DFT results

HSE run on BaPt3 (C2/m), neutral Pt vacancy (site 2 of 3), 36-atom cell, Pt-rich (remark: doubtful: it includes the strain energy of another functional's geometry) finished: formation energy = 0.71 eV
r²SCAN run on ZrAuInSn (#47), neutral Au monovacancy, 32-atom supercell, elemental reference states finished: formation energy = 0.85 eV
r²SCAN run on PtCuAl (#164), neutral Cu monovacancy (site 2 of 2), 36-atom supercell, elemental reference states (remark: doubtful) finished: formation energy = 0.00 eV
optB88-vdW run on Bi2OS2 (#36), neutral Bi monovacancy (4-fold site), 30-atom supercell, elemental reference states (remark: doubtful: it includes the strain energy of another functional's geometry) finished: formation energy = 3.78 eV
r²SCAN run on Pb2Cd5Te7 (#1), neutral Te monovacancy (site 7 of 7), 28-atom supercell, elemental reference states (remark: doubtful: it includes the strain energy of another functional's geometry) finished: formation energy = 2.13 eV
MACE-MPA-0 (machine-learned potential) run on CaBe2Ge2-type CeNi2As2, neutral Ni monovacancy (5-fold site), 30-atom supercell, elemental reference states finished: formation energy = 0.72 eV
MACE-MPA-0 (machine-learned potential) run on PtNi4 (I4/m), neutral H interstitial, 30-atom cell, Ni-rich finished: formation energy = 0.09 eV
r2SCAN+D4 run on In5Ga2As7 (#119), neutral As monovacancy (site 2 of 4), 28-atom supercell, elemental reference states (remark: doubtful: it includes the strain energy of another functional's geometry) finished: formation energy = 2.92 eV